Computed values

HSE06+SOC gives p-type carriers in lithium niobite [R3m] a peak relaxation-time-normalized power factor at 300 K of 3.7 ×10¹⁰ W/(m K² s), a peak relaxation-time-normalized power factor at 600 K of 11 ×10¹⁰ W/(m K² s) and a peak relaxation-time-normalized power factor at 900 K of 27 ×10¹⁰ W/(m K² s).
HSE06+SOC gives free carriers (electrons) in Zn2Cu2Ca3P4 [P-3m1] a maximum power factor per unit relaxation time (PF/τ) for Seebeck magnitudes ≥ 100 μV/K at 300 K of 13 ×10¹⁰ W/(m K² s).
HSE06+SOC gives holes in Ag2SnSiTe4 [Fmm2] a peak relaxation-time-normalized power factor at 300 K of 14 ×10¹⁰ W/(m K² s), a peak relaxation-time-normalized power factor at 600 K of 41 ×10¹⁰ W/(m K² s) and a peak relaxation-time-normalized power factor at 900 K of 63 ×10¹⁰ W/(m K² s).
r²SCAN+SOC gives p-type carriers in CdCu2GeSe3S [Cm] (remark: The undoped crystal's own electrons and holes change the coefficient by 10 μV/K or more up to 10¹⁹ per cm³ at 600 K and up to 10²⁰ at 900 K, and the second set's often at heavier doping and lower temperature too. Those values, of which some even have their sign reversed, hang on the gap, and on giving electrons and holes the same relaxation time. r2SCAN usually makes a gap too narrow. HSE06 gives these bands a gap of 0.97 eV) a maximum power factor per unit relaxation time (PF/τ) for Seebeck magnitudes ≥ 100 μV/K at 300 K of 15 ×10¹⁰ W/(m K² s).
r²SCAN+SOC gives p-type carriers in CdCu2GeTe2S2 [C2] (remark: The undoped crystal's own electrons and holes change the coefficient by 10 μV/K or more up to 10¹⁸ per cm³ at 600 K and up to 10¹⁹ at 900 K, and the second set's often at heavier doping and lower temperature too. Those values, of which some even have their sign reversed, hang on the gap, and on giving electrons and holes the same relaxation time. r2SCAN usually makes a gap too narrow. HSE06 gives these bands a gap of 0.97 eV) a peak relaxation-time-normalized power factor at 300 K of 13 ×10¹⁰ W/(m K² s), a peak relaxation-time-normalized power factor at 600 K of 39 ×10¹⁰ W/(m K² s) and a peak relaxation-time-normalized power factor at 900 K of 61 ×10¹⁰ W/(m K² s).
r²SCAN+SOC predicts that p-type carriers in Au3RbSe2 [P-3m1] has a maximum power factor per unit relaxation time (PF/τ) for Seebeck magnitudes ≥ 100 μV/K at 300 K of 5.8 ×10¹⁰ W/(m K² s).
HSE06+SOC predicts that p-type carriers in corundum-type Ta2Mg4O9 has a peak relaxation-time-normalized power factor at 300 K of 14 ×10¹⁰ W/(m K² s), a peak relaxation-time-normalized power factor at 600 K of 19 ×10¹⁰ W/(m K² s) and a peak relaxation-time-normalized power factor at 900 K of 18 ×10¹⁰ W/(m K² s).
r²SCAN+SOC gives free carriers (electrons) in Cr2BaK2O8 [R-3m] a peak relaxation-time-normalized power factor at 300 K of 13 ×10¹⁰ W/(m K² s), a peak relaxation-time-normalized power factor at 600 K of 14 ×10¹⁰ W/(m K² s) and a peak relaxation-time-normalized power factor at 900 K of 13 ×10¹⁰ W/(m K² s).
r²SCAN+SOC gives p-type carriers in Y3PO3 [C2/m] a peak relaxation-time-normalized power factor at 300 K of 20 ×10¹⁰ W/(m K² s), a peak relaxation-time-normalized power factor at 600 K of 50 ×10¹⁰ W/(m K² s) and a peak relaxation-time-normalized power factor at 900 K of 69 ×10¹⁰ W/(m K² s).
r²SCAN+SOC predicts that p-type carriers in Cd2Si2AsP3 [C2] has a peak relaxation-time-normalized power factor at 300 K of 24 ×10¹⁰ W/(m K² s), a peak relaxation-time-normalized power factor at 600 K of 52 ×10¹⁰ W/(m K² s) and a peak relaxation-time-normalized power factor at 900 K of 67 ×10¹⁰ W/(m K² s).
HSE06+SOC predicts that p-type carriers in copper(I) hexafluoroantimonate [Fm-3m] has a peak relaxation-time-normalized power factor at 300 K of 36 ×10¹⁰ W/(m K² s), a peak relaxation-time-normalized power factor at 600 K of 46 ×10¹⁰ W/(m K² s) and a peak relaxation-time-normalized power factor at 900 K of 44 ×10¹⁰ W/(m K² s).
HSE06+SOC predicts that holes in CuP3O8 [C2/m] (remark: The holes are so heavy that they may hop rather than move in bands, which the calculation assumes) has a peak relaxation-time-normalized power factor at 300 K of 6.5 ×10¹⁰ W/(m K² s), a peak relaxation-time-normalized power factor at 600 K of 4.9 ×10¹⁰ W/(m K² s) and a peak relaxation-time-normalized power factor at 900 K of 3.7 ×10¹⁰ W/(m K² s).
r²SCAN+SOC predicts that p-type carriers in CaBa2B6O12 [R-3] has a peak relaxation-time-normalized power factor at 300 K of 16 ×10¹⁰ W/(m K² s), a peak relaxation-time-normalized power factor at 600 K of 18 ×10¹⁰ W/(m K² s) and a peak relaxation-time-normalized power factor at 900 K of 17 ×10¹⁰ W/(m K² s).
r²SCAN+SOC gives electrons in MgIn2Te4 [I-4] a maximum power factor per unit relaxation time (PF/τ) for Seebeck magnitudes ≥ 100 μV/K at 300 K of 9.0 ×10¹⁰ W/(m K² s).
HSE06+SOC predicts that p-type carriers in SnAu2BaSe3S [P1] has a peak relaxation-time-normalized power factor at 300 K of 3.6 ×10¹⁰ W/(m K² s), a peak relaxation-time-normalized power factor at 600 K of 9.2 ×10¹⁰ W/(m K² s) and a peak relaxation-time-normalized power factor at 900 K of 15 ×10¹⁰ W/(m K² s).
r²SCAN+SOC gives p-type carriers in Dion–Jacobson Nb3Sr2RbO10 a peak relaxation-time-normalized power factor at 300 K of 20 ×10¹⁰ W/(m K² s), a peak relaxation-time-normalized power factor at 600 K of 36 ×10¹⁰ W/(m K² s) and a peak relaxation-time-normalized power factor at 900 K of 46 ×10¹⁰ W/(m K² s).
r²SCAN+SOC predicts that electrons in N2O4 [P-1] has a peak relaxation-time-normalized power factor at 300 K of 12 ×10¹⁰ W/(m K² s), a peak relaxation-time-normalized power factor at 600 K of 24 ×10¹⁰ W/(m K² s) and a peak relaxation-time-normalized power factor at 900 K of 27 ×10¹⁰ W/(m K² s).
r²SCAN+SOC predicts that holes in AgScSeS [R3m] has a maximum power factor per unit relaxation time (PF/τ) for Seebeck magnitudes ≥ 100 μV/K at 300 K of 2.8 ×10¹⁰ W/(m K² s) and a maximum power factor per unit relaxation time (PF/τ) for Seebeck magnitudes ≥ 100 μV/K at 600 K of 18 ×10¹⁰ W/(m K² s).
HSE06+SOC predicts that holes in ScIrSi [Pnma] has a peak relaxation-time-normalized power factor at 300 K of 3.2 ×10¹⁰ W/(m K² s), a peak relaxation-time-normalized power factor at 600 K of 8.1 ×10¹⁰ W/(m K² s) and a peak relaxation-time-normalized power factor at 900 K of 10 ×10¹⁰ W/(m K² s).
HSE06+SOC predicts that p-type carriers in TiCaTeO6 [P-31c] (remark: The holes are so heavy that they may hop rather than move in bands, which the calculation assumes) has a peak relaxation-time-normalized power factor at 300 K of 18 ×10¹⁰ W/(m K² s), a peak relaxation-time-normalized power factor at 600 K of 19 ×10¹⁰ W/(m K² s) and a peak relaxation-time-normalized power factor at 900 K of 18 ×10¹⁰ W/(m K² s).
HSE06+SOC gives free carriers (electrons) in Zr3O3N2 [Cm] a peak relaxation-time-normalized power factor at 300 K of 8.8 ×10¹⁰ W/(m K² s), a peak relaxation-time-normalized power factor at 600 K of 26 ×10¹⁰ W/(m K² s) and a peak relaxation-time-normalized power factor at 900 K of 43 ×10¹⁰ W/(m K² s).
HSE06+SOC predicts that p-type carriers in ordered InAs0.875P0.125 [F-43m] has a peak relaxation-time-normalized power factor at 300 K of 7.3 ×10¹⁰ W/(m K² s), a peak relaxation-time-normalized power factor at 600 K of 25 ×10¹⁰ W/(m K² s) and a peak relaxation-time-normalized power factor at 900 K of 46 ×10¹⁰ W/(m K² s).
r²SCAN+SOC predicts that free carriers (electrons) in IrSbS [Pca2_1] has a peak relaxation-time-normalized power factor at 300 K of 3.7 ×10¹⁰ W/(m K² s), a peak relaxation-time-normalized power factor at 600 K of 15 ×10¹⁰ W/(m K² s) and a peak relaxation-time-normalized power factor at 900 K of 32 ×10¹⁰ W/(m K² s).
r²SCAN+SOC predicts that electrons in Ba2MgAsP [Cmc21] has a maximum power factor per unit relaxation time (PF/τ) for Seebeck magnitudes ≥ 100 μV/K at 300 K of 3.5 ×10¹⁰ W/(m K² s) and a maximum power factor per unit relaxation time (PF/τ) for Seebeck magnitudes ≥ 100 μV/K at 600 K of 12 ×10¹⁰ W/(m K² s).
HSE06+SOC gives holes in chalcopyrite BeSiAs2 [I-42d] a peak relaxation-time-normalized power factor at 300 K of 8.5 ×10¹⁰ W/(m K² s), a peak relaxation-time-normalized power factor at 600 K of 31 ×10¹⁰ W/(m K² s) and a peak relaxation-time-normalized power factor at 900 K of 62 ×10¹⁰ W/(m K² s).
HSE06+SOC predicts that p-type carriers in La3TeO9B [P6_3] (remark: The holes are so heavy that they may hop rather than move in bands, which the calculation assumes) has a peak relaxation-time-normalized power factor at 300 K of 3.8 ×10¹⁰ W/(m K² s), a peak relaxation-time-normalized power factor at 600 K of 6.0 ×10¹⁰ W/(m K² s) and a peak relaxation-time-normalized power factor at 900 K of 6.5 ×10¹⁰ W/(m K² s).
r²SCAN+SOC predicts that free carriers (electrons) in cobalt phosphoselenide [Pbca] (remark: The undoped crystal's own electrons and holes change the coefficient by 10 μV/K or more up to 10¹⁹ per cm³ at 900 K, and the second set's often at heavier doping and lower temperature too. Those values hang on the gap, and on giving electrons and holes the same relaxation time. r2SCAN usually makes a gap too narrow. HSE06 gives these bands a gap of 1.45 eV) has a peak relaxation-time-normalized power factor at 300 K of 16 ×10¹⁰ W/(m K² s), a peak relaxation-time-normalized power factor at 600 K of 48 ×10¹⁰ W/(m K² s) and a peak relaxation-time-normalized power factor at 900 K of 71 ×10¹⁰ W/(m K² s).
r²SCAN+SOC gives holes in Ba3Sb2O6 [P-1] (remark: The holes are so heavy that they may hop rather than move in bands, which the calculation assumes) a peak relaxation-time-normalized power factor at 300 K of 2.2 ×10¹⁰ W/(m K² s), a peak relaxation-time-normalized power factor at 600 K of 1.5 ×10¹⁰ W/(m K² s) and a peak relaxation-time-normalized power factor at 900 K of 1.4 ×10¹⁰ W/(m K² s).
HSE06+SOC gives electrons in ScInSnF6 [P3m1] a maximum power factor per unit relaxation time (PF/τ) for Seebeck magnitudes ≥ 100 μV/K at 300 K of 4.0 ×10¹⁰ W/(m K² s).
r²SCAN+SOC gives free carriers (electrons) in α-yttrium disilicate a peak relaxation-time-normalized power factor at 300 K of 2.8 ×10¹⁰ W/(m K² s), a peak relaxation-time-normalized power factor at 600 K of 5.1 ×10¹⁰ W/(m K² s) and a peak relaxation-time-normalized power factor at 900 K of 6.4 ×10¹⁰ W/(m K² s).
HSE06+SOC gives holes in cubic CsSnCl3 [Pm-3m] a peak relaxation-time-normalized power factor at 300 K of 1.2 ×10¹⁰ W/(m K² s), a peak relaxation-time-normalized power factor at 600 K of 3.2 ×10¹⁰ W/(m K² s) and a peak relaxation-time-normalized power factor at 900 K of 6.0 ×10¹⁰ W/(m K² s).
HSE06+SOC predicts that p-type carriers in alphaII-vanadyl phosphate has a peak relaxation-time-normalized power factor at 300 K of 7.2 ×10¹⁰ W/(m K² s), a peak relaxation-time-normalized power factor at 600 K of 21 ×10¹⁰ W/(m K² s) and a peak relaxation-time-normalized power factor at 900 K of 34 ×10¹⁰ W/(m K² s).